Computed values

Formula  Space group  System  Functional  Remark  Result
In2Sc3YN6  P3m1, no. 156  -  r2SCAN+D3(BJ)-ATM+SOC  -  harmonic average of the effective mass of holes over crystal directions 0.426 mₑ
AgPd2V  P4/mmm, no. 123  -  r²SCAN  -  elastic Debye temperature θD 321.0 K
PtLu  Cmcm, no. 63  -  r²SCAN  -  D_calc 14.79 g/cm^3; mean nearest-neighbor separation 2.821 Å; a-axis lattice constant 3.681 Å; unit-cell edge length b 10.35 Å; unit cell dimension c 4.364 Å; ⟨d⟩ from the Lu site to its 7 NNs 2.916 Å
Ga2InSb2  P-3m1  -  PBEsol  -  ΔEf 0.02 eV per atom
ordered Hg0.2Mg0.8S  I-4m2, no. 119  -  r2SCAN+D4  -  static dielectric constant ε0 8.6
AuSn  P21/m  -  HSE06  -  electronic density of states near the Fermi level (within about 0.2 eV) 0.353 states/eV per atom; Fermi-surface average of vF 11.15 10⁵ m/s
Ru2YSiP  I4mm, no. 107  lattice fixed to that of YFe2SiP  PBEsol  without LO-TO splitting  ω_max(Γ) 522 cm^-1
Ge2NiF6  P-3, no. 147  -  HSE06  -  magnetic moment 0.22 Bohr magnetons per atom
ZrRu2Si  Fm-3m  -2% uniaxial strain along [001]  evGW0@r2SCAN  -  calculated band gap Eg 0.49 eV
alpha-diarsenic tritelluride  C2/m, no. 12  -  r2SCAN+D3(BJ)  -  d_min(Te–first shell) 2.639 Å; distance from Te to its farthest first-shell neighbor 3.271 Å
GaHgBr4  P-1, no. 2  at a pressure of 3 GPa  HSE06+D3(BJ)  -  lowest Γ-point phonon frequency excluding acoustic modes (imaginary reported as negative) 23.20 cm^-1
Au4PdSr  P-6m2, no. 187  -  HISS+SOC  -  volume 20.6 Å3/atom
In2TlRbCl4  P2/m, no. 10  -  r²SCAN  -  volume 33.7 Å3/atom
CdHg4STe4  Imm2  -  LAK  doubtful: it includes the strain energy of another functional's geometry  ΔEf -0.15 eV per atom
HfPdCuSi2  I-4m2  -  r²SCAN  -  lowest Γ-point phonon frequency excluding acoustic modes (imaginary reported as negative) 101.9 cm^-1
Rb4Br3I  Cmmm  -  LC-ωPBE  without LO-TO splitting  ω_max(Γ) 94 cm^-1
SnAu2Sb  Pm  -  LDA  -  electronic density of states near the Fermi level (within about 0.2 eV) 0.423 states/eV per atom; Fermi-surface average of vF 10.44 10⁵ m/s
FeNb11  Immm, no. 71  -  r²SCAN  -  lowest Γ-point phonon frequency excluding acoustic modes (imaginary reported as negative) 98.70 cm^-1
SnPb3S4  R-3m, no. 166  -1.2% biaxial strain parallel to (0001)  HSE06  -  volume 25.8 Å3/atom
Y6InSnC2  Fm-3m  -  MACE-MPA-0 (machine-learned potential)  -  ΔEf -0.64 eV per atom
ZnMg3CdS2Te3  Cm, no. 8  -2.4% biaxial (001) strain at constant perpendicular cell length  r²SCAN  -  static dielectric constant ε0 8.2
ZrIn2F6  C2/m, no. 12  ε_[100] = +1%, uniaxial  HSE06  -  calculated minimum direct band gap 3.934 eV
Au2InSb  R-3m, no. 166  uniaxial ε_[1-100] = +2.4%, ε⊥ = 0  LDA  doubtful: it relaxed to a cell whose proportions differ from the given one's by over 8%  electronic density of states near the Fermi level (within about 0.2 eV) 0.406 states/eV per atom; Fermi-surface average of vF 11.06 10⁵ m/s; strain energy 5.766 meV/atom; stress along the uniaxial loading direction (positive for tension) 3.374 GPa
PtSnWS6  Cm, no. 8  -  HSE06  doubtful: it includes the strain energy of another functional's geometry  ΔEf -0.36 eV per atom